DFT results

an O vacancy with added H and OH near the interface of amorphous SiO2 on amorphous InGaZnO4 (model 2), 5.7 Å into the amorphous SiO2 from interface 1
functional: r²SCAN
remark: one site in one model; shallow levels aren't counted; a lower structure may be missing
stable charge state q for any E_F in the a-InGaZnO4 gap: 0.00 e

CsHgBr3 [Pm-3m], r2SCAN structure
functional: PBEsol + Boltzmann transport with a constant relaxation time
remark: the same calculation in r2SCAN missed its lab check on Hall coefficients for a constant mean free path; without dispersion, so weakly bound layers or chains may lie too far apart; the mean Hall coefficient's sign depends on the scattering that is assumed
ordinary Hall coefficient for ω_cτ ≪ 1 at 295 K (R_H < 0 for electrons): -61.3 ×10⁻¹⁰ m³/C

reaction SiBrI(g) + e⁻ → SiBr(g) + I⁻(g)
functional: PBE0-D3(BJ)//ωB97X-D3(BJ)
remark: not checked against measurements
thermodynamic energy threshold E_thr at 0 K: -0.03 eV

isolated system of one neutral gallium atom and one neutral bromine atom, lowest state found, E(AB) − E(A) − E(B)
functional: scalar-relativistic LDA
remark: not checked against measurements
E_int at R = 0.6 Å: 967.6 eV
E_int at R = 0.7 Å: 549.9 eV
E_int at R = 0.8 Å: 310.8 eV
E_int at R = 0.9 Å: 184.1 eV
E_int at R = 1 Å: 113.5 eV
E_int at R = 1.1 Å: 71.58 eV

gas-phase reaction RuF3(NH2)⁻ → RuF2(NH2)⁻ + F
functional: ωB97M-V//ωB97X-D3(BJ)
remark: not checked against measurements
fragmentation energy at 0 K: 4.93 eV

Sc(CH3NC(CH3)NCH2)(Me-amd)2 adsorbed on Al/Sc-terminated Al3Sc(111), Me-amd: N,N'-dimethylacetamidinate
functional: rev-vdW-DF2
remark: this method missed its lab check
formation energy (reference phases: Sc(s), CH4(g), NH3(g), H2(g)): 7.65 eV

clean Si-Co-Si trilayer-terminated CoSi2(111), surface Si atom (bonded to 3 Co and Si, and to F of the adsorbate; level with the adsorbate-free surface's top heavy atom) beside reacted MoF6 (split into F4Mo (on Co and Si) and 2 × F (on Si)), adsorbed at a surface density of 0.91 × 10¹⁴ per cm²
functional: r²SCAN on r²SCAN+rVV10 geometries
remark: other products may be lower
Bader charge on Si in the ground state: 1.15 e
atoms-in-molecules (AIM) charge on Si with the core vacancy present and its charge counted: 0.31 e

bare Cu(111), reaction MoO2Cl2 → MoO2Cl* + Cl* at a full inhibitor layer of acetic acid (bound by AcOH → C2H3O2* + ½ H2; 6.7 per nm²), less one molecule per cell,, 1.48 nm² cell, gas at 10 Pa
functional: transition-state theory on optB88-vdW//r²SCAN+rVV10
remark: not checked against measurements; from a constrained structure, not a true saddle; the inhibitors move aside, over an unknown barrier; the product can fall back, so it assumes a further step that takes 1 s; the top may be a constrained point on the way into the layer; with estimated vibrations
log10 of the site-normalized net reaction rate in s⁻¹ at 250 °C, with competing channels neglected: -4.5
log10 of the site-normalized net reaction rate in s⁻¹ at 400 °C, with competing channels neglected: -6.4
log10 of the site-normalized net reaction rate in s⁻¹ at 550 °C, with competing channels neglected: -7.5

m-zirconia, Te_O defect, at the O site with 4 Zr neighbors (average distance 2.21 Å), spin moment 0 μB in the +4 charge state and 1 μB in the +3 charge state
functional: HISS
remark: it has rearranged away from the named sites; one charge is never the lowest (negative U); an unsure charge correction; the host also self-traps holes; such values missed their lab check
E_em^vert (h⁺ capture, initial q = +3): 2.00 eV
vertical absorption energy for exciting a valence band electron to the defect at charge +4: 5.09 eV

P-doped 2H-MoS2 (P63/mmc) with 1% of S sites substituted (3.7×10²⁰ cm⁻³), layered crystal in bulk form, neutral dopant superlattice, r2SCAN+rVV10 cell parameters of the undoped host, SOC excluded
functional: r²SCAN on r²SCAN+rVV10 geometries
remark: not checked against measurements
depth of the Fermi level below the VBM: 0.217 eV
energy difference between the conduction band edge and the Fermi level (E_c − E_F): 1.210 eV

aqueous oxidation of the Si-H bond of Si(OSiH3)3-H (a cluster model of silicon's native oxide) by peracetic acid, stepwise oxidation mechanism, 3 additional explicit waters, etchant concentration 1 mol/L
functional: r²SCAN-D4/SMD//B3LYP-D4
remark: this method missed its lab check
maximum Gibbs energy rise from the reactants or any minimum to a later transition state at 25 °C: 62.4 kJ/mol
per-bond log10 TST rate (rate in s⁻¹) for 1 M etchant at T = 25 °C: 1.9

gaseous OsI⁺, quintet, cation of: osmium monoiodide
functional: ωB97X-D3(BJ)
ZPE correction: 0.017 eV
harmonic frequency: 271 cm⁻¹

gaseous Mn(OH), name: hydroxomanganese
functional: ωB97M-V//ωB97X-D3(BJ)
remark: the quintet is spin-contaminated, so the true gap may differ much
electronic energy of the S = 2 state relative to the S = 3 state: 0.16 eV

amorphous TiO2 with 4.1 OH/nm², HfCl4 adsorbed on a full inhibitor layer of (dimethylamino)trimethylsilane (bound by SiMe3(NMe2) + H* → SiC3H9* + C2H7N; 3.4 per nm²), 1.46 nm² slab cell, gas phase at 10 Pa
functional: transition-state theory on rev-vdW-DF2//r²SCAN+rVV10
remark: not checked against measurements; it binds more strongly between the inhibitors; one patch of a glass that a learned potential made; rates may be too high at low temperature; with estimated vibrations
log10 θ_mol,eq (fractional, non-reactive) at 250 °C: -9.5

InGaZnO4 in the amorphous phase, O atom (of a hydroxyl; neighbours Ga at 2.11 Å (which has 5 O), Zn at 2.11 Å (6 O), In at 2.19 Å (5 O); H at 0.969 Å; 0.97 Å from the defect) at interstitial H (charge +1; as a hydroxyl; nearest metals Ga at 2.6 Å, In at 2.6 Å, Zn at 2.6 Å, Zn at 2.9 Å and Ga at 3.2 Å), convolved with a 1 eV broadening function, energies calibrated on the observed peak of ZnO
functional: r²SCAN with a full core hole
remark: not checked against measurements; a learned potential made the glass; includes a lasting rearrangement of the glass
O K-edge absorption cross section at the 1st of 2 peaks: 1.78 Mb
O K-edge XAS peak cross-section (peak 2 of 2): 0.74 Mb

regular Si-O bond near the interface of HfO2/SiO2 on Si(001), 1.7 Å into the amorphous SiO2 from interface 1, the upper (001) face of Si against SiO2, total charge 0, reaction: among the atoms of Si-O + H2, a step that breaks Hf-H and H-H and forms O-H and Si-H
functional: HSE06 + transition-state theory with a kT/h prefactor
remark: one path at one site in one model; a more direct path may be much lower; not checked against measurements
log10(k_forward [s⁻¹]), ZPE included, at 125 °C: -24.5
log10(k_forward [s⁻¹]), ZPE included, at 400 °C: -9.0
base-10 logarithm of the reverse rate constant (s⁻¹) including zero-point energy at 125 °C: 2.2
base-10 logarithm of the reverse rate constant (s⁻¹) including zero-point energy at 400 °C: 6.8

the gas-phase dissociative ionization e⁻ + SnEt2Cl2 → SnEtCl2⁺ + C2H5 + 2 e⁻
functional: B2GP-PLYP-D3(BJ)//ωB97X-D3(BJ)
remark: not checked against measurements
thermodynamic energy threshold E_thr at 0 K: 10.31 eV

amorphous ternary oxide containing indium and zinc in a mole ratio of 1 to 3, In atom (bonded to 6 O; 3.95 Å from the defect) at an O vacancy holding two H (charge +2; as one H on metal and a hydroxyl; the missing O was bonded to 1 In and 3 Zn; nearest metals Zn at 2.0 Å, Zn at 2.3 Å, Zn at 2.4 Å, In at 2.4 Å and Zn at 3.2 Å)
functional: r²SCAN
remark: such values missed their lab check, which had only other elements; a learned potential made the glass
indium-115 quadrupolar coupling C_Q: -127 MHz
η (EFG): 0.25

B substituting for Si at the (113) twin boundary in C54 TiSi2, solute density 2.79 per nm², axis labels chosen so that a < b < c
functional: LAK + Landauer transport
remark: the same calculation in r2SCAN missed its lab check on pure metals' clean boundaries; may not be converged
ΔRA relative to the clean boundary: 0.080 fΩ m²
RA: 1.74 fΩ m²
mean electron reflection probability: 51.2 %
Landauer conductance divided by cross-sectional area: 0.2948 ×10¹⁵ S/m²

polar orthorhombic (Pca21) Hf0.5Zr0.5O2 with Er on 12.5% of the cation sites and compensating vacancies on 3.12% of the O sites, stress-free, one quasi-random Hf14Zr14Er4O62 cell, uniform polarization reversal with the polar and spacer layers swapping roles
functional: r²SCAN
remark: not checked against measurements
ferroelectric switching barrier: 37.3 meV per formula unit
ΔE between final and initial polarization states, E_final − E_initial, with dopants kept on their original sites: 37.1 meV per formula unit
spontaneous polarisation along c, taken as half the switched charge: 36.9 μC cm⁻²

amorphous SiO2 with 4.1 OH per nm², reaction Mo(CO)6 → Mo(CO)5* + CO at a full inhibitor layer of butyl(dimethylamino)dimethylsilane (bound by SiMe2(nBu)(NMe2) + H* → SiC6H15* + C2H7N; 2.1 per nm²), 1.45 nm² cell
functional: ωB97M-V//r²SCAN+rVV10
remark: not checked against measurements; one patch of a glass that a learned potential made; the slab has a lower form
E_TS − E(separated reactants): 1.00 eV
surface reaction barrier starting from the adsorbed state: 1.48 eV
TS energy on the inhibited surface relative to that on the uninhibited surface, each at its best site: 0.78 eV
ΔE, separated reactants → adsorbed products: 0.68 eV
net reaction energy with reactants and products at infinite separation: 0.69 eV

diamond cubic silicon [Fd-3m], S_Si-Al_Si associate, charge 0, spin 1/2, about Cs symmetry, nucleus: Si with 4 Si at 2.35 to 2.36 Å, 3.65 Å from the atom with the most spin, mean of 2 alike
functional: r²SCAN on HSE06 geometries
∫(ρ↑ − ρ↓) dV over the atom's Voronoi cell: 0.025 electrons

Cl occupying the oxygen site in amorphous 2:3:1 In-Ga-Zn oxide, on a fourfold O site with Ga (1.94, 2.06 Å) and In (2.23, 2.37 Å) neighbors in the pristine host, Fermi energy at the conduction band edge, with respect to ½Cl2 and ½O2
functional: DD-PBE0
remark: a learned potential made the glass; not checked against measurements; one site in one model; includes a lasting rearrangement of the glass
charged-state formation energy (q = -1): 1.85 eV

the gas-phase dissociative electron attachment e⁻ + SnH2(OH)2 → SnH2(OH) + OH⁻
functional: r²SCAN-D4//ωB97X-D3(BJ)
remark: not checked against measurements
thermodynamic energy threshold E_thr at 0 K: 2.17 eV